DFT results

Compound & Case & Method & Remark & Energy required to fully detach neutral Cl without re-optimisation of any atomic positions [eV] \\
\hline
Cl-covered α-cristobalite SiO₂(101) (4.9 Cl atoms/nm²) & recoil ejection of Cl from the surface, outermost Cl coordinated to 1 Si of the surface, kicked straight out along the normal, lateral cell area 1.63 nm², 0 K & RPBE on r2SCAN geometries & not checked against measurements & 4.69 \\